DFT results

Calculations on Cl at the Cu Σ3 (112)[1$\bar{1}$0] symmetric tilt GB (fcc) (1 solute atom per 0.63 nm²) with r²SCAN (remark: not checked against measurements) yield a free-surface segregation energy from a substitutional site in bulk Cu (negative if bound) (solute at its most stable site on either fracture surface) of -4.13 eV. With r²SCAN, we obtain for Ti at the coincidence interface of Cu(111) with N-terminated TiN(111) (one solute atom per 0.66 nm², matched at 4:3 surface cells, rotated by 30°, TiN strained by -2.4% and -2.4%) (remark: not checked against measurements; an idealized interface, with no sites tried inside the TiN; the two sides sheared, so it depends on the coverage) a free-surface segregation energy from a substitutional site in bulk Cu (negative if bound) (solute on the TiN fracture surface) of -4.16 eV. Calculations on Al at the Cu/TaN coincidence phase boundary, (111) plane of Cu against the Ta-terminated (0001) plane of WC-type TaN (one impurity atom per 0.66 nm², near-coincidence match of 4:3 surface cells, in-plane rotation 30°, misfit accommodated by straining TaN -0.6% and -0.6%) with r²SCAN (remark: not checked against measurements; an idealized interface, with no sites tried inside the TaN; the host has moments that may be an artifact; the conductor would break within itself first) yield a free-surface segregation energy from a substitutional site in bulk Cu (negative if bound) (solute on the TaN fracture surface) of 0.40 eV.